First-principles data

[r2SCAN meta-GGA] interstitial metal atom, Rh, in a-SiN:H with hydrogen concentration of 20 at.%, charge +1, mean over cells (remark: the glass is a bond-switching model; a saddle is unconfirmed): E_strain of the glass (transition state of migration) = 3.27 eV